Simulation summary

DFT-r2SCAN gives ScGe3 [Cmcm] a hyperbolic spectral bandwidth Δ(ħω) of 0.00 eV and an average interband dielectric loss factor ε″ over the 800–2500 nm band of 43. r2SCAN+U predicts that BaZnMoF7 [P2_1/c] has an avg. Bader vol. (Ba) of 23.8 Å^3, an avg. Bader vol. (Zn) of 8.5 Å^3, an avg. Bader vol. (Mo) of 12.5 Å^3 and an avg. Bader vol. (F) of 13.4 Å^3.